First-principles data

intermetallic In5Sn4Bi2 (No. 12), recoil-free γ-ray resonance absorption by tin-119; r2SCAN meta-GGA; average isomer shift relative to CaSnO3 or SnO2 2.76 mm/s
intermetallic PdPt12Sn3 (No. 123), recoil-free γ-ray resonance absorption by tin-119; r2SCAN meta-GGA; average isomer shift relative to CaSnO3 or SnO2 1.32 mm/s
Remeika phase Sm3Ir4Sn13, recoil-free γ-ray resonance absorption by tin-119; r2SCAN meta-GGA; average isomer shift relative to CaSnO3 or SnO2 2.05 mm/s
intermetallic Y2RhSn4 (No. 38), recoil-free γ-ray resonance absorption by tin-119; r2SCAN meta-GGA; average isomer shift relative to CaSnO3 or SnO2 1.96 mm/s
intermetallic YVPt2Sn2 (No. 31), recoil-free γ-ray resonance absorption by tin-119; r2SCAN meta-GGA; average isomer shift relative to CaSnO3 or SnO2 1.58 mm/s
intermetallic Ba5In2Sn5 (No. 12), recoil-free γ-ray resonance absorption by tin-119; r2SCAN meta-GGA; average isomer shift relative to CaSnO3 or SnO2 2.21 mm/s
intermetallic VNi15Sn4 (No. 123), recoil-free γ-ray resonance absorption by tin-119; r2SCAN meta-GGA; average isomer shift relative to CaSnO3 or SnO2 1.38 mm/s
Sr2Sn3Ge (Imm2), 119Sn Mössbauer spectrum; r2SCAN meta-GGA; average isomer shift relative to CaSnO3 or SnO2 2.25 mm/s
In4Sn5Bi (P4/mmm), 119Sn Mössbauer spectrum; r2SCAN meta-GGA; average isomer shift relative to CaSnO3 or SnO2 2.95 mm/s
intermetallic La3Ru2Sn7 (No. 65), recoil-free γ-ray resonance absorption by tin-119; r2SCAN meta-GGA; average isomer shift relative to CaSnO3 or SnO2 2.03 mm/s
scandium zirconium tin nitride (Sc4Zr2Sn3N3) (No. 15), recoil-free γ-ray resonance absorption by tin-119; r2SCAN meta-GGA; average isomer shift relative to CaSnO3 or SnO2 2.10 mm/s
intermetallic Tm6Ni2Sn (No. 71), recoil-free γ-ray resonance absorption by tin-119; r2SCAN meta-GGA; average isomer shift relative to CaSnO3 or SnO2 1.77 mm/s
intermetallic MgNbNi2Sn2 (No. 160), recoil-free γ-ray resonance absorption by tin-119; r2SCAN meta-GGA; average isomer shift relative to CaSnO3 or SnO2 1.58 mm/s
Sr2Ag4Sn3Ge (P-4m2), 119Sn Mössbauer spectrum; r2SCAN meta-GGA; average isomer shift relative to CaSnO3 or SnO2 2.01 mm/s
LiYbPd2Sn4 (Amm2), 119Sn Mössbauer spectrum; r2SCAN meta-GGA; average isomer shift relative to CaSnO3 or SnO2 2.04 mm/s
IrSn2 (Cmce), 119Sn Mössbauer spectrum; r2SCAN meta-GGA; average isomer shift relative to CaSnO3 or SnO2 1.74 mm/s
intermetallic Sr2Cu3AuSn4 (No. 115), recoil-free γ-ray resonance absorption by tin-119; r2SCAN meta-GGA; average isomer shift relative to CaSnO3 or SnO2 1.95 mm/s
intermetallic Ba2In5Sn3 (No. 72), recoil-free γ-ray resonance absorption by tin-119; r2SCAN meta-GGA; average isomer shift relative to CaSnO3 or SnO2 2.17 mm/s
intermetallic YRh4Sn3 (No. 166), recoil-free γ-ray resonance absorption by tin-119; r2SCAN meta-GGA; average isomer shift relative to CaSnO3 or SnO2 1.45 mm/s
intermetallic Cu6Sn5 (No. 15), recoil-free γ-ray resonance absorption by tin-119; r2SCAN meta-GGA; average isomer shift relative to CaSnO3 or SnO2 2.07 mm/s
indium tin antimonide (InSnSb) (No. 160), recoil-free γ-ray resonance absorption by tin-119; r²SCAN+rVV10; average isomer shift relative to CaSnO3 or SnO2 2.60 mm/s
intermetallic Nb4Pt5Sn5 (No. 82), recoil-free γ-ray resonance absorption by tin-119; r2SCAN meta-GGA; average isomer shift relative to CaSnO3 or SnO2 1.55 mm/s
intermetallic YAg2Sn2 (No. 129), recoil-free γ-ray resonance absorption by tin-119; r2SCAN meta-GGA; average isomer shift relative to CaSnO3 or SnO2 1.90 mm/s
intermetallic Ca5AgSn4 (No. 123), recoil-free γ-ray resonance absorption by tin-119; r2SCAN meta-GGA; average isomer shift relative to CaSnO3 or SnO2 2.21 mm/s